| Compound | Case | Method | Remark | Defect transition level (0/-1) above E_V of Si₀.₇₅Ge₀.₂₅ [eV] |
|---|---|---|---|---|
| a Si dangling bond (backed by three Si) with added S near the interface of SiO2 on Si0.75Ge0.25(001) strained to Si | 0.8 Å into the Si0.75Ge0.25 from interface 2 | DFT (r2SCAN) | one site in one model; a lower structure may be missing; the passivant also bonds to other atoms; the defect moves or rebonds away from this site; a nearby site is lower; its depth differs with its charge; the same calculation in HSE06 missed its lab check | 0.00 |